With DFT-r2SCAN, we obtain for Al$_{2}$SiO (space group No. 122) an absorption cross section per particle volume (C$_{abs}$/V) for a small sphere immersed in water, 400 to 700 nm of 11 μm²/μm³ and an absorption cross section per particle volume (C$_{abs}$/V) for a small sphere immersed in water, 700 to 1350 nm of 1.7 μm²/μm³. With DFT-r2SCAN, we obtain for V6SiP (space group Pm-3) an absorption cross section per particle volume (C$_{abs}$/V) for a small sphere immersed in water, 400 to 700 nm of 9.6 μm²/μm³ and an absorption cross section per particle volume (C$_{abs}$/V) for a small sphere immersed in water, 700 to 1350 nm of 3.4 μm²/μm³. Calculations on MgRh$_{6}$Zn (space group No. 12) with DFT-r2SCAN yield an absorption cross section per particle volume (C$_{abs}$/V) for a small sphere immersed in water, 400 to 700 nm of 9.1 μm²/μm³ and an absorption cross section per particle volume (C$_{abs}$/V) for a small sphere immersed in water, 700 to 1350 nm of 2.6 μm²/μm³. With DFT-r2SCAN, we obtain for Sc$_{3}$Ir$_{2}$Sn$_{3}$ (space group No. 189) an absorption cross section per particle volume (C$_{abs}$/V) for a small sphere immersed in water, 400 to 700 nm of 14 μm²/μm³ and an absorption cross section per particle volume (C$_{abs}$/V) for a small sphere immersed in water, 700 to 1350 nm of 4.2 μm²/μm³. Calculations on Au$_{5}$Sn (space group No. 2) with DFT-r2SCAN yield an absorption cross section per particle volume (C$_{abs}$/V) for a small sphere immersed in water, 400 to 700 nm of 22 μm²/μm³ and an absorption cross section per particle volume (C$_{abs}$/V) for a small sphere immersed in water, 700 to 1350 nm of 2.4 μm²/μm³. With r²SCAN+rVV10, we obtain for BiPdTe (space group No. 31) an absorption cross section per particle volume (C$_{abs}$/V) for a small sphere immersed in water, 400 to 700 nm of 15 μm²/μm³ and an absorption cross section per particle volume (C$_{abs}$/V) for a small sphere immersed in water, 700 to 1350 nm of 4.9 μm²/μm³. With r²SCAN+rVV10, we obtain for Sr$_{2}$In$_{3}$Bi$_{3}$ (space group No. 47) an absorption cross section per particle volume (C$_{abs}$/V) for a small sphere immersed in water, 400 to 700 nm of 14 μm²/μm³ and an absorption cross section per particle volume (C$_{abs}$/V) for a small sphere immersed in water, 700 to 1350 nm of 2.8 μm²/μm³. Calculations on MoIr$_{2}$ (space group No. 62) with DFT-r2SCAN yield an absorption cross section per particle volume (C$_{abs}$/V) for a small sphere immersed in water, 400 to 700 nm of 6.1 μm²/μm³ and an absorption cross section per particle volume (C$_{abs}$/V) for a small sphere immersed in water, 700 to 1350 nm of 2.8 μm²/μm³. Calculations on Hg (space group No. 191) with DFT-r2SCAN yield an absorption cross section per particle volume (C$_{abs}$/V) for a small sphere immersed in water, 400 to 700 nm of 9.3 μm²/μm³ and an absorption cross section per particle volume (C$_{abs}$/V) for a small sphere immersed in water, 700 to 1350 nm of 4.9 μm²/μm³. Calculations on La2RhAs2 (space group P63/mmc) with r²SCAN+rVV10 yield an absorption cross section per particle volume (C$_{abs}$/V) for a small sphere immersed in water, 400 to 700 nm of 16 μm²/μm³ and an absorption cross section per particle volume (C$_{abs}$/V) for a small sphere immersed in water, 700 to 1350 nm of 8.1 μm²/μm³. Calculations on AcAuZn (space group No. 194) with DFT-r2SCAN yield an absorption cross section per particle volume (C$_{abs}$/V) for a small sphere immersed in water, 400 to 700 nm of 35 μm²/μm³ and an absorption cross section per particle volume (C$_{abs}$/V) for a small sphere immersed in water, 700 to 1350 nm of 3.4 μm²/μm³. With DFT-r2SCAN, we obtain for IrZnGa$_{4}$ (space group No. 140) an absorption cross section per particle volume (C$_{abs}$/V) for a small sphere immersed in water, 400 to 700 nm of 15 μm²/μm³ and an absorption cross section per particle volume (C$_{abs}$/V) for a small sphere immersed in water, 700 to 1350 nm of 5.3 μm²/μm³. With DFT-r2SCAN, we obtain for SnNb$_{3}$S$_{6}$ (space group No. 193) an absorption cross section per particle volume (C$_{abs}$/V) for a small sphere immersed in water, 400 to 700 nm of 8.0 μm²/μm³ and an absorption cross section per particle volume (C$_{abs}$/V) for a small sphere immersed in water, 700 to 1350 nm of 1.3 μm²/μm³. With DFT-r2SCAN, we obtain for Y$_{3}$IrSn (space group No. 63) an absorption cross section per particle volume (C$_{abs}$/V) for a small sphere immersed in water, 400 to 700 nm of 18 μm²/μm³ and an absorption cross section per particle volume (C$_{abs}$/V) for a small sphere immersed in water, 700 to 1350 nm of 6.1 μm²/μm³. Calculations on Hf2Ni2Cu2InAl (space group P-4m2) with DFT-r2SCAN yield an absorption cross section per particle volume (C$_{abs}$/V) for a small sphere immersed in water, 400 to 700 nm of 15 μm²/μm³ and an absorption cross section per particle volume (C$_{abs}$/V) for a small sphere immersed in water, 700 to 1350 nm of 5.5 μm²/μm³. Calculations on La$_{3}$Ni$_{2}$Ag$_{4}$ (space group No. 12) with DFT-r2SCAN yield an absorption cross section per particle volume (C$_{abs}$/V) for a small sphere immersed in water, 400 to 700 nm of 21 μm²/μm³ and an absorption cross section per particle volume (C$_{abs}$/V) for a small sphere immersed in water, 700 to 1350 nm of 5.7 μm²/μm³. Calculations on La2RhPd (space group P21/m) with DFT-r2SCAN yield an absorption cross section per particle volume (C$_{abs}$/V) for a small sphere immersed in water, 400 to 700 nm of 14 μm²/μm³ and an absorption cross section per particle volume (C$_{abs}$/V) for a small sphere immersed in water, 700 to 1350 nm of 5.6 μm²/μm³. With DFT-r2SCAN, we obtain for Sr$_{2}$GaAl$_{7}$ (space group No. 115) an absorption cross section per particle volume (C$_{abs}$/V) for a small sphere immersed in water, 400 to 700 nm of 8.6 μm²/μm³ and an absorption cross section per particle volume (C$_{abs}$/V) for a small sphere immersed in water, 700 to 1350 nm of 4.6 μm²/μm³. Calculations on HfZrCu2Ga2 (space group P-6m2) with DFT-r2SCAN yield an absorption cross section per particle volume (C$_{abs}$/V) for a small sphere immersed in water, 400 to 700 nm of 15 μm²/μm³ and an absorption cross section per particle volume (C$_{abs}$/V) for a small sphere immersed in water, 700 to 1350 nm of 4.5 μm²/μm³. With DFT-r2SCAN, we obtain for V$_{6}$Ga$_{2}$Al (space group No. 2) an absorption cross section per particle volume (C$_{abs}$/V) for a small sphere immersed in water, 400 to 700 nm of 11 μm²/μm³ and an absorption cross section per particle volume (C$_{abs}$/V) for a small sphere immersed in water, 700 to 1350 nm of 4.1 μm²/μm³. With DFT-r2SCAN, we obtain for TiCrB$_{4}$ (space group No. 71) an absorption cross section per particle volume (C$_{abs}$/V) for a small sphere immersed in water, 400 to 700 nm of 16 μm²/μm³ and an absorption cross section per particle volume (C$_{abs}$/V) for a small sphere immersed in water, 700 to 1350 nm of 4.2 μm²/μm³. With DFT-r2SCAN, we obtain for YMg$_{2}$Au$_{3}$ (space group No. 164) an absorption cross section per particle volume (C$_{abs}$/V) for a small sphere immersed in water, 400 to 700 nm of 25 μm²/μm³ and an absorption cross section per particle volume (C$_{abs}$/V) for a small sphere immersed in water, 700 to 1350 nm of 2.6 μm²/μm³. Calculations on La$_{4}$IrPd$_{2}$ (space group No. 12) with DFT-r2SCAN yield an absorption cross section per particle volume (C$_{abs}$/V) for a small sphere immersed in water, 400 to 700 nm of 17 μm²/μm³ and an absorption cross section per particle volume (C$_{abs}$/V) for a small sphere immersed in water, 700 to 1350 nm of 6.5 μm²/μm³. With DFT-r2SCAN, we obtain for CaUP2 (space group R-3m) an absorption cross section per particle volume (C$_{abs}$/V) for a small sphere immersed in water, 400 to 700 nm of 11 μm²/μm³ and an absorption cross section per particle volume (C$_{abs}$/V) for a small sphere immersed in water, 700 to 1350 nm of 2.9 μm²/μm³.